Calculated properties

Q: What does r2SCAN give for Sc6Sn2C [Fm-3m]?
A: The average Bader volume per Sc atom is 13.8 Å³, the average Bader volume per Sn atom is 41.0 Å³ and the average Bader volume per C atom is 17.5 Å³.

Task: estimate the r2SCAN result for Lu13Gd3O24 [C2].
Answer: saturation magnetization 0.14 T